| formula | symmetry | system | observed | method | result |
|---|---|---|---|---|---|
| In4BSb5 | Imm2 | - | - | DFT-PBEsol | bulk modulus 48 GPa |
| Sc2TiB6 | P6/mmm | - | - | DFT (LDA) | density of states within about 0.2 eV of the Fermi level 0.266 states/eV per atom |
| alpha-Bi2O3 | - | -0.8% biaxial strain in the (001) plane | - | DFT-r2SCAN | energy relative to the unstrained cell 0.791 meV/atom; mean in-plane stress, positive in tension -0.961 GPa |
| Sc3Sb2Te | P-3m1 | - | - | r2SCAN+SOC | energy of formation -1.22 eV/atom |
| K2H2S | C2/c | - | - | mTASK | calculated smallest direct gap 7.466 eV |
| Mg3Zn2S4Te | P1 | - | - | DFT-r2SCAN | volume 23.1 Å³/atom |
| LiCdTeI | R3m | on the lattice of LiMgTeI | - | DD-RSH-CAM | calculated smallest direct gap 2.864 eV |
| HfAuGa | F-43m | - | - | PET-OMat-S (machine-learned potential) | energy of formation -0.50 eV/atom |
| Mg2CdZnSe4 | R3m | - | - | DFT-r2SCAN | volume 26.0 Å³/atom |
| CsMgBeF5 | P1 | - | - | MS2 | calculated smallest direct gap 6.608 eV |
| VSe2 | R3m | - | - | HSE06+D3(BJ) | net moment 0.33 μB/atom |
| Li2ZnSiSe2S2 | C2 | - | - | MACE-MPA-0 (machine-learned potential) | bulk modulus 37 GPa |
| Ba2AuO2Br | R-3m | - | - | BEEF-vdW | volume 28.3 Å³/atom |
| In2Al2P3As | R3m | - | - | MS0 | volume 23.7 Å³/atom |
| SrCaMg4Si2Sn2 | Amm2 | on the lattice of SrCaMg4Ga2Sn2 | - | DFT (LDA) | density of states within about 0.2 eV of the Fermi level 0.397 states/eV per atom |
| ZnSnP2 | P-4m2 | +2% biaxial strain in the (001) plane | unstrained ZnSnP2 (chalcopyrite, I-42d): density 4.527 g/cm³ (X-ray) | DFT-r2SCAN | lattice constant a 4.082 Å; lattice constant c 5.518 Å; density 4.442 g/cm³; mean distance to the nearest neighbour 2.429 Å; shortest distance from P to its first shell of neighbours 2.391 Å; longest distance from P to its first shell of neighbours 2.541 Å |